Computed values

[HSE06 hybrid DFT] ferroelectric LN [R3c, #161], Sc_{Nb} center, μi = μi(pure element) for every species (remark: a hybrid suits this metal reservoir poorly; not checked against measurements): formation energy (EF = Eg/2) = 0.76 eV, equilibrium charge state for a mid-gap Fermi level = -2 e, defect formation energy of the -2 charge state for EF at the valence band edge = 5.89 eV
[HSE06 hybrid DFT] α-germanium monoselenide [Pnma, #62], Bi_{Se} center, μi = μi(pure element) for every species (remark: not checked against measurements): formation energy (EF = Eg/2) = 1.73 eV, equilibrium charge state for a mid-gap Fermi level = -1 e, defect formation energy of the +1 charge state for EF at the valence band edge = 1.77 eV, defect formation energy of the 0 charge state for EF at the valence band edge = 2.00 eV, defect formation energy of the -1 charge state for EF at the valence band edge = 2.42 eV
[HSE06 hybrid DFT] ordered Ga₀.₈₇₅Al₀.₁₂₅As [F-43m, #216], Nb_{Al} center, ordered alloy, chemical potentials referenced to the elemental phases (remark: a hybrid suits this metal reservoir poorly; not checked against measurements): formation energy (EF = Eg/2) = 2.06 eV, equilibrium charge state for a mid-gap Fermi level = 0.00 e, defect formation energy of the +1 charge state for EF at the valence band edge = 1.74 eV, defect formation energy of the 0 charge state for EF at the valence band edge = 2.06 eV
[HSE06 hybrid DFT] B20 ruthenium monosilicide, Auᵢ center, μi = μi(pure element) for every species (remark: an unsure finite-size correction; a lower state may be missing; not checked against measurements): formation energy (EF = Eg/2) = 7.04 eV, equilibrium charge state for a mid-gap Fermi level = 0.00 e, defect formation energy of the +1 charge state for EF at the valence band edge = 6.80 eV, defect formation energy of the 0 charge state for EF at the valence band edge = 7.04 eV, defect formation energy of the -1 charge state for EF at the valence band edge = 7.50 eV
[HSE06 hybrid DFT] ordered Ga₀.₅Al₀.₅Sb [P-4m2, #115], Liᵢ center, ordered alloy, chemical potentials referenced to the elemental phases (remark: a lower state may be missing; not checked against measurements): formation energy (EF = Eg/2) = -0.37 eV, equilibrium charge state for a mid-gap Fermi level = 1 e, defect formation energy of the +1 charge state for EF at the valence band edge = -0.92 eV
[HSE06 hybrid DFT] α-arsenic selenide, Li_{As} center, occupying the 4e lattice site, which has 3 selenium nearest neighbours at 2.42 Å on average, with atoms exchanged with the pure elemental phases (remark: not checked against measurements): formation energy (EF = Eg/2) = -0.86 eV, equilibrium charge state for a mid-gap Fermi level = 0.00 e, defect formation energy of the +2 charge state for EF at the valence band edge = -1.94 eV, defect formation energy of the 0 charge state for EF at the valence band edge = -0.86 eV, defect formation energy of the -2 charge state for EF at the valence band edge = 1.61 eV
[r2SCAN with HSE06 band edges] rhombohedral aluminium fluoride, Er_{Al} center, μi = μi(pure element) for every species (remark: not converged with the cell's size; the guest's 4f shell is frozen; not checked against measurements): formation energy (EF = Eg/2) = -0.72 eV, equilibrium charge state for a mid-gap Fermi level = 0.00 e
[rev-vdW-DF2 with HSE06 band edges] ordered Hf₀.₅Zr₀.₅O₂ [Cmmm, #65], Ca_{Hf} center, μi = μi(pure element) for every species (remark: not checked against measurements): formation energy (EF = Eg/2) = 2.92 eV, equilibrium charge state for a mid-gap Fermi level = -2 e
[r2SCAN+rVV10 with HSE06 band edges] rock-salt lead(II) selenide, Li_{Pb} center, μi = μi(pure element) for every species (remark: not checked against measurements): formation energy (EF = Eg/2) = -0.88 eV, equilibrium charge state for a mid-gap Fermi level = -1 e
[r2SCAN with HSE06 band edges] YAG (yttrium aluminum garnet), Nb_{Al} center, at the 16a Wyckoff position, CN = 6 (O), d_avg = 1.92 Å, Δμi = 0 for all exchanged species, referenced to the pure elements (remark: not checked against measurements): formation energy (EF = Eg/2) = 1.15 eV, equilibrium charge state for a mid-gap Fermi level = 2 e
[HSE06 hybrid DFT] α-quartz GeO2 [P3121], Nb on Ge's site, with the pure elements as reservoirs (remark: a hybrid suits this metal reservoir poorly; not checked against measurements): formation energy (EF = Eg/2) = -3.64 eV, equilibrium charge state for a mid-gap Fermi level = 1 e, defect formation energy of the +1 charge state for EF at the valence band edge = -6.43 eV, defect formation energy of the -1 charge state for EF at the valence band edge = 3.67 eV
[rev-vdW-DF2 with HSE06 band edges] silicon carbodiimide nitride [Aea2, #41], Cu_{Si} center, μi = μi(pure element) for every species (remark: not checked against measurements): formation energy (EF = Eg/2) = 5.79 eV, equilibrium charge state for a mid-gap Fermi level = -2 e
[r2SCAN+rVV10 with HSE06 band edges] ordered Mg₀.₅Zn₀.₅Se [P-4m2, #115], As_{Mg} center, ordered alloy, chemical potentials referenced to the elemental phases (remark: not checked against measurements): formation energy (EF = Eg/2) = 4.01 eV, equilibrium charge state for a mid-gap Fermi level = 1 e
[rev-vdW-DF2 with HSE06 band edges] ordered Mg₀.₂₅Zn₀.₇₅Se [P-43m, #215], Gd_{Mg} center, ordered alloy, chemical potentials referenced to the elemental phases (remark: the guest's 4f shell is frozen; not checked against measurements): formation energy (EF = Eg/2) = -0.47 eV, equilibrium charge state for a mid-gap Fermi level = 1 e
[r2SCAN+rVV10 with HSE06 band edges] ordered GeSe₀.₂₅S₀.₇₅ [P-1, #2], P_{Ge} center, ordered alloy, 2i site coordinated by 2 S and 1 Se, average bond length 2.47 Å, elemental reservoirs (remark: not checked against measurements): formation energy (EF = Eg/2) = 1.09 eV, equilibrium charge state for a mid-gap Fermi level = 1 e
[rev-vdW-DF2 with HSE06 band edges] ordered In₀.₂₅Al₀.₇₅As [P-43m, #215], Rh_{In} center, ordered alloy, chemical potentials referenced to the elemental phases (remark: not checked against measurements): formation energy (EF = Eg/2) = 1.86 eV, equilibrium charge state for a mid-gap Fermi level = 0.00 e
[rev-vdW-DF2 with HSE06 band edges] ordered Mg₀.₇₅Cd₀.₂₅Te [P-43m, #215], Mn_{Mg} center, ordered alloy, chemical potentials referenced to the elemental phases (remark: not checked against measurements): formation energy (EF = Eg/2) = 1.57 eV, equilibrium charge state for a mid-gap Fermi level = 0.00 e
[HSE06 hybrid DFT] luzonite Ga₀.₇₅Al₀.₂₅As [P-43m, #215], Li_{Al} center, ordered alloy, chemical potentials referenced to the elemental phases (remark: not checked against measurements): formation energy (EF = Eg/2) = 1.26 eV, equilibrium charge state for a mid-gap Fermi level = -2 e, defect formation energy of the -2 charge state for EF at the valence band edge = 2.93 eV
[rev-vdW-DF2 with HSE06 band edges] ordered Mg₀.₁₂₅Zn₀.₈₇₅Se [F-43m, #216], Sb_{Se} center, ordered alloy, 16e Wyckoff site, 4-fold Zn coordination, average bond length 2.47 Å, chemical potentials of the pure elements (remark: not checked against measurements): formation energy (EF = Eg/2) = 2.53 eV, equilibrium charge state for a mid-gap Fermi level = -1 e
[HSE06 hybrid DFT] ordered In₀.₇₅Al₀.₂₅As [P-43m, #215], Feᵢ center, ordered alloy, chemical potentials referenced to the elemental phases (remark: a lower state may be missing; a hybrid suits this metal reservoir poorly; not checked against measurements): formation energy (EF = Eg/2) = 1.10 eV, equilibrium charge state for a mid-gap Fermi level = 2 e, defect formation energy of the +2 charge state for EF at the valence band edge = 0.06 eV, defect formation energy of the +1 charge state for EF at the valence band edge = 0.82 eV
[rev-vdW-DF2 with HSE06 band edges] zinc-blende Ge₀.₅Si₀.₅, vanadium at the Si position, μi = μi(pure element) for every species (remark: not checked against measurements): formation energy (EF = Eg/2) = 2.21 eV, equilibrium charge state for a mid-gap Fermi level = -1 e
[r2SCAN+rVV10 with HSE06 band edges] Al2SbAs [P-4m2], S on Sb's site, an ordered alloy, with the pure elements as reservoirs (remark: not checked against measurements): formation energy (EF = Eg/2) = -1.20 eV, equilibrium charge state for a mid-gap Fermi level = 1 e
[HSE06 hybrid DFT] alpha-molybdenum ditelluride, Gd_{Mo} center, μi = μi(pure element) for every species (remark: a hybrid suits this metal reservoir poorly; the guest's 4f shell is frozen; not checked against measurements): formation energy (EF = Eg/2) = -0.80 eV, equilibrium charge state for a mid-gap Fermi level = -1 e, defect formation energy of the 0 charge state for EF at the valence band edge = -0.58 eV, defect formation energy of the -1 charge state for EF at the valence band edge = -0.19 eV, defect formation energy of the -2 charge state for EF at the valence band edge = 0.55 eV, defect formation energy of the -3 charge state for EF at the valence band edge = 1.67 eV
[r2SCAN+rVV10 with HSE06 band edges] stibnite antimony sulfide, O_{S} center, substitutional on Wyckoff site 4c, surrounded by 3 antimony atoms at a mean 2.63 Å, atoms taken from and returned to the pure elements (remark: a lower state may be missing; not checked against measurements): formation energy (EF = Eg/2) = -1.22 eV, equilibrium charge state for a mid-gap Fermi level = 0.00 e